DFT results

[r2SCAN+rVV10] CaAcAgTe3 (P2_1/m, monoclinic): NN Ag–Te separation = 2.86 Å, NN Ca–Te separation = 3.13 Å, NN Ac–Te separation = 3.32 Å
[r2SCAN] krieselite (Al2GeO4F2): average Bader volume of Al = 3.1 Å^3, average Bader volume of Ge = 7.5 Å^3, average Bader volume of O = 13.2 Å^3, average Bader volume of F = 12.4 Å^3